{"formula": "BN", "sg": "Fmm2", "case": "+3% shear strain between [100] and [010]", "xc": "r²SCAN+rVV10", "hole conductivity effective mass (directional harmonic mean) [m₀]": 0.928, "strain energy per atom [meV/atom]": 0.325, "shear stress [GPa]": 0.392}
{"formula": "LaYGeN2O2", "sg": "P3m1", "xc": "r²SCAN", "conduction-band effective mass [m₀]": 0.62}
{"formula": "MoWS2Te2", "sg": "R3m", "xc": "rev-vdW-DF2", "formation energy [eV/atom]": -0.50}
{"formula": "RbYIn2Br6", "sg": "R3", "case": "on the lattice of RbYIn2Cl6", "xc": "vdW-DF-cx", "calculated minimum direct band gap [eV]": 2.888}
{"formula": "CuNiY", "sg": "Pmma", "case": "+2% biaxial strain in the (100) plane", "xc": "HSE06", "V/N [Å3/atom]": 18.2}
{"formula": "NbFeSr2O6", "sg": "C2/m", "xc": "r²SCAN", "remark": "not the ground state; doubtful: it includes the strain energy of another functional's geometry", "formation energy [eV/atom]": -2.86}
{"formula": "Sr4As2O", "sg": "I4mm", "xc": "MACE-MPA-0 (machine-learned potential)", "elastic tensor component C44 [GPa]": 22.93, "polycrystalline Poisson's ratio ν (Hill average)": 0.251, "longitudinal wave velocity of the polycrystalline aggregate [km/s]": 4.442, "transverse sound velocity vt of the polycrystalline aggregate [km/s]": 2.560, "θD from elastic constants [K]": 279.1}
{"formula": "SnLi2GeSe4", "sg": "Cm", "xc": "SCAN+rVV10", "remark": "doubtful", "hole conductivity effective mass (directional harmonic mean) [m₀]": 0.455}